Formula & Space group & Functional & Remark & Energy of mixing from NbO2 and NbS2 in the R3m structure [meV/atom] \\
\hline
Nb2SO3 & Pm & DFT (LDA) & doubtful: it includes the strain energy of another functional's geometry & 34.97 \\